{"formula": "Cd2HgSSe2", "sg": "P3m1", "case": "(11-20) surface, 4.3 Å film", "xc": "HISS", "CBM depth below vacuum [eV]": 3.6}
{"formula": "rhombohedral KLiTlSb(11-20) surface", "sg": "R3m", "case": "4.7 Å thin film", "xc": "LDA", "CBM depth below vacuum [eV]": 3.2}
{"formula": "YZnPS", "case": "freestanding sheet", "xc": "PBEsol", "CBM depth below vacuum [eV]": 5.1}
{"formula": "tetragonal BaAgSF(100) surface", "sg": "P4/nmm", "case": "8.4 Å thin film", "xc": "BEEF-vdW", "CBM depth below vacuum [eV]": 2.9}